r²SCAN predicts that NiAu2Sn4 [R-3m] has a field gradient Vzz (Au) of -8.07 ×10²¹ V/m² and a field gradient's asymmetry (Au) of 0.03. r²SCAN gives Ba2Pd4AuGa3 [P-4m2] a field gradient Vzz (Au) of 7.95 ×10²¹ V/m² and a field gradient's asymmetry (Au) of 0.00. r²SCAN predicts that RhPd2Pt [P4/mmm] has a field gradient Vzz (Pd) of 0.48 ×10²¹ V/m², a field gradient's asymmetry (Pd) of 0.39, a quadrupole coupling size (Pd) of 7.59 MHz and a highest NQR line (Pd) of 2.21 MHz. r²SCAN+rVV10 gives Ba2P [Cmce] a field gradient Vzz (Ba) of 0.53 ×10²¹ V/m², a field gradient's asymmetry (Ba) of 0.20, a quadrupole coupling size (Ba) of 3.04 MHz, a highest NQR line (Ba) of 1.53 MHz, a field gradient Vzz (P) of 1.01 ×10²¹ V/m² and a field gradient's asymmetry (P) of 0.03. r²SCAN predicts that TiAuZn4 [P6/mmm] has a field gradient Vzz (Au) of -21.0 ×10²¹ V/m² and a field gradient's asymmetry (Au) of 0.01. r²SCAN gives AcPt3Zn2 [P6/mmm] a field gradient Vzz (Pt) of -19.8 ×10²¹ V/m² and a field gradient's asymmetry (Pt) of 0.00. r²SCAN+rVV10 gives rhombohedral La₂MgN [No. 160] a field gradient Vzz (Mg) of -1.04 ×10²¹ V/m², a quadrupole coupling size (Mg) of 5.02 MHz, a highest NQR line (Mg) of 1.51 MHz, a field gradient Vzz (N) of 0.27 ×10²¹ V/m², a quadrupole coupling size (N) of 0.131 MHz and a highest NQR line (N) of 0.098 MHz. r²SCAN+rVV10 predicts that orthorhombic PtBi₂Te [No. 62] has a field gradient Vzz (Te) of -7.70 ×10²¹ V/m². r²SCAN+rVV10 gives rhombohedral Rb₈AuI₄Br₃ [No. 166] a field gradient Vzz (Au) of -1.78 ×10²¹ V/m², a field gradient's asymmetry (Au) of 0.00, a quadrupole coupling size (Au) of 23.6 MHz and a highest NQR line (Au) of 11.8 MHz. r²SCAN predicts that rhombohedral RhPd₂AuIn₄ [No. 166] has a field gradient Vzz (Au) of 4.48 ×10²¹ V/m², a field gradient's asymmetry (Au) of 0.00, a quadrupole coupling size (Au) of 59.2 MHz and a highest NQR line (Au) of 29.6 MHz. r²SCAN predicts that tetragonal Mg₆Ir₂Zn [No. 136] has a field gradient Vzz (Ir) of -5.39 ×10²¹ V/m², a field gradient's asymmetry (Ir) of 0.66, a quadrupole coupling size (Ir) of 106 MHz and a highest NQR line (Ir) of 57.0 MHz. r²SCAN+rVV10 predicts that Rb2CuAuBr2Cl4 [I4/mmm] has a field gradient Vzz (Au) of -0.82 ×10²¹ V/m², a field gradient's asymmetry (Au) of 0.00, a quadrupole coupling size (Au) of 10.8 MHz and a highest NQR line (Au) of 5.41 MHz.